rhombohedral KPF<sub>6</sub> (R-3), (11-20)-oriented surface, 11.0 Å thick film
functional: r2SCAN
ionization potential: 9.66 eV

rhombohedral ordered Mg<sub>0.25</sub>Hg<sub>0.75</sub>Te (R3m), (11-20)-oriented surface, 6.9 Å thick film
functional: HSEsol
ionization potential: 5.52 eV

hexagonal Ir<sub>3</sub>Co (P-6m2), (11-20)-oriented surface, 4.0 Å thick film
functional: r2SCAN
N(E) within ~0.2 eV of E<sub>F</sub>: 0.922 states/eV per atom
spin polarisation of the electronic states near the Fermi level: -5.83 %
maximum local spin moment: 2.245 Bohr magnetons

rhombohedral Mg<sub>2</sub>CrAl<sub>3</sub>S<sub>8</sub> (R-3m)
functional: TM
theoretical largest energy gap near the Fermi level: 1.756 eV
theoretical E<sub>gap</sub> (HOMO-LUMO): 1.756 eV

tetragonal FrLiZnPo<sub>2</sub> (I-4m2)
functional: LDA
theoretical largest energy gap near the Fermi level: 0.407 eV
theoretical E<sub>gap</sub> (HOMO-LUMO): 0.407 eV

cubic HoTl<sub>3</sub> (Pm-3m)
functional: r2SCAN
N(E) within ~0.2 eV of E<sub>F</sub>: 1.739 states/eV per atom
mean magnitude of the group velocity on the Fermi surface: 2.397 10⁵ m/s
spin polarisation of the electronic states near the Fermi level: -73.54 %
maximum local spin moment: 3.742 Bohr magnetons

cubic Ta<sub>3</sub>Al<sub>2</sub>C (P4<sub>1</sub>32), Na<sub>Al</sub> defect, substituted fraction x = 1/8
functional: LDA
remark: doubtful: it includes the strain energy of another functional's geometry
substitution energy: 3.12 eV

ScAuAg, thin film exposing the (110) face, thickness of about 7 Å, with substitution of the outermost Ag by Cu
functional: optB88-vdW
work function Φ: 4.22 eV